DFT results

With DFT (PBEsol), we obtain for L12 Cu₃Pd (biaxial ε∥ = -2%, (001) plane) (remark: doubtful) an average vF of 7.077 10⁵ m/s.
Calculations on GaInO₃ in Cm, #8 (under uniaxial strain of +1.5% in the [010] direction) with PBE+D3 yield a hole eff. mass (directional harmonic avg.) of 2.466 m0, an energy relative to the unstrained structure of 1.682 meV/atom and a stress along the uniaxial loading direction (positive for tension) of 2.863 GPa.